Computed values

Task: estimate the SG4 result for cesium hexafluorobromate (space group R-3m).
Answer: frequency of the lowest Γ-point optical mode (negative values denote imaginary frequencies) 14.48 cm^-1

Task: estimate the MACE-MPA-0 (machine-learned potential) result for Gd3ZrO (space group P-4m2) (under uniaxial strain of -4.5% in the [001] direction).
Answer: maximum zone-centre phonon frequency ω_max of the modelled cell 414.6 cm^-1, E_strained − E_unstrained 16.12 meV atom⁻¹ and σ (uniaxial, tension positive) -5.009 GPa

Task: estimate the r²SCAN result for InGaAlAs3 (space group P6_3mc) (remark: without LO-TO splitting).
Answer: highest Γ-point phonon frequency 370 cm^-1

Q: What does HSE give for zircon-type hafnium silicate (under uniaxial strain of +1% in the [001] direction)?
A: The calculated electronic band gap is 7.22 eV.
As measured, unstrained HfSiO4 (amorphous) has a band gap of 6.0 eV.

Q: What does MS-PBEl give for fluorite-type tin dioxide?
A: The relative total energy (Cc phase taken as zero) is -113.1 meV atom⁻¹.

Q: What does GGA-PBEsol give for InGa2AlP4 (space group P-42m)?
A: The volume per atom is 21.4 Å^3/atom.

Task: estimate the PBEsol+DMFT result for NbSiC2 (space group R3m).
Answer: largest screened d-shell local moment in the paramagnetic phase 0.066 Bohr magnetons, max. instantaneous d moment 1.627 Bohr magnetons and quasiparticle mass renormalisation 1.059

Q: What does AM05 give for InGa2Sn (space group Fm-3m)?
A: The average vF is 12.88 10⁵ m/s.

Q: What does HSE give for cadmium cyanamide (space group I-42d) (remark: without LO-TO splitting)?
A: The highest Γ-point phonon frequency is 2100 cm^-1.

Q: What does rVV10 give for VPb2Br6 (space group C2/m)?
A: The incompressibility is 26 GPa.

Task: estimate the GGA-PBEsol result for TaMoAu2 (space group Cmmm).
Answer: frequency of the lowest Γ-point optical mode (negative values denote imaginary frequencies) 61.08 cm^-1

Task: estimate the GGA-PBEsol result for BaPbLu4O8 (space group Amm2) (biaxially strained by -3% in the (001) plane).
Answer: E_strained − E_unstrained 18.79 meV atom⁻¹ and average of the two in-plane principal stresses (tension taken as positive) -7.148 GPa

Task: estimate the GGA-PBEsol result for Sn3As2SeS5 (space group P1) (biaxially strained by +1% in the (010) plane) (remark: without LO-TO splitting).
Answer: highest Γ-point phonon frequency 345 cm^-1

Task: estimate the GGA-PBEsol result for MoGeO2 (space group R-3m) (under uniaxial strain of -1% in the [11-20] direction).
Answer: frequency of the lowest Γ-point optical mode (negative values denote imaginary frequencies) 75.44 cm^-1

Q: What does r²SCAN give for Sc4InAlN6 (space group Amm2)?
A: The effective mass of electrons is 0.36 m_e.

Task: estimate the SCAN+rVV10 result for Sc3ZnAl2 (space group P4/mmm).
Answer: mean density of states in a window of roughly ±0.2 eV centred on EF 0.517 states/eV per atom

Q: What does PET-MAD-S 1.6 (machine-learned potential) give for Mg2Zn2S3Se (space group Pm) (under uniaxial strain of +1.6% in the [010] direction)?
A: The volume per atom is 22.1 Å^3/atom.

Task: estimate the HSE result for ordered Hf0.5Ti0.5Ru (space group Fm-3m) (under biaxial strain of +2.4% in the (001) plane, other dimensions fixed).
Answer: frequency of the lowest Γ-point optical mode (negative values denote imaginary frequencies) 161.9 cm^-1

Task: estimate the r²SCAN result for PbBi2TiO6 (space group R3).
Answer: harmonic mean of the directional hole effective masses 0.942 m_e

Q: What does optB88-vdW give for Ga2AlB2N5 (space group Imm2) (4 GPa)?
A: The calculated direct band gap is 3.039 eV.

Task: estimate the GGA-PBEsol result for Zn3Se2Te (space group Imm2) (remark: doubtful).
Answer: static dielectric constant ε0 10.9

Task: estimate the HSE result for Ag2HgSnS3Se (space group Cm) (under uniaxial strain of -1% in the [010] direction).
Answer: calculated direct band gap 0.867 eV, E_strained − E_unstrained 0.437 meV atom⁻¹ and σ (uniaxial, tension positive) -0.494 GPa

Task: estimate the r²SCAN result for SnSiC (space group Imm2) (at the lattice parameters of GeSiC).
Answer: average nearest-neighbor distance 2.026 angstrom and d_avg (Sn site to first-shell neighbours) 2.075 angstrom

Q: What does HSE give for Cs2LiGaCl6 (space group P-3m1)?
A: The calculated direct band gap is 4.935 eV.

Task: estimate the r²SCAN result for ZnNi2Ga (space group Fm-3m).
Answer: mean density of states in a window of roughly ±0.2 eV centred on EF 0.530 states/eV per atom and average vF 6.013 10⁵ m/s

Task: estimate the r2SCAN+SOC result for LaGa6Pd (space group P4/mmm).
Answer: volume per atom 18.9 Å^3/atom

Task: estimate the HSE result for GdMnCo4 (space group F-43m) (remark: not the ground state).
Answer: calculated electronic band gap 0.00 eV

Task: estimate the GGA-PBEsol result for Sn9C (space group R3m).
Answer: mean density of states in a window of roughly ±0.2 eV centred on EF 0.234 states/eV per atom

Task: estimate the HSE06@PBE result for Rb2HgO2 (space group I4/mmm) (under biaxial strain of -3% in the (110) plane, other dimensions fixed).
Answer: calculated direct band gap 3.811 eV

Task: estimate the mBEEF result for RbCu3SSe (space group P3m1).
Answer: volume per atom 27.3 Å^3/atom

Q: What does BEEF-vdW give for MoNi2 (space group P6/mmm)?
A: The volume per atom is 12.5 Å^3/atom.

Q: What does GGA-PBEsol give for Ta4Cr (space group R-3m) (at the lattice parameters of V4Cr)?
A: The mean density of states in a window of roughly ±0.2 eV centred on EF is 0.779 states/eV per atom.